First-principles data

CsScSTe (space group R3m) by HSE06 => calculated bandgap energy 1.46 eV
YCu3P (space group P4mm) by HSE06 => density of states within about 0.2 eV of the Fermi energy 0.271 states/eV per atom
CaPt3Cu2 (space group P6/mmm), in the BaPt3Cu2 lattice by GGA-PBEsol (remark: doubtful) => density of states within about 0.2 eV of the Fermi energy 0.629 states/eV per atom
K3ScNb2O8 (space group P-3m1) by AM05 => hole conductivity effective mass (directional harmonic mean) 2.761 m_e
MgZnAsI (space group R-3m) by PET-OMat-S+D3(BJ) (machine-learned potential) => atomic volume 24.1 Å³/atom
MgPdGa (space group I4mm) by GGA-PBEsol => c13 68.79 GPa, c33 107.4 GPa, c44 71.35 GPa, direction-averaged Drude plasma frequency 6.135 eV, intraband plasma frequency ω_p (E ∥ ab) 6.529 eV, Drude plasma frequency for light polarized along c 5.257 eV
scheelite-type barium molybdate, under uniaxial strain of +2.4% in the [100] direction by HSE06+BSE => E_b (lowest direct exciton) 2.000 eV, optical gap (lowest bright exciton) 3.867 eV, refractive index at 589 nm including excitonic effects 1.947
Pb5SnTe6 (space group C2/m), +2.25% (100) biaxial strain by r²SCAN => calculated bandgap energy 0.63 eV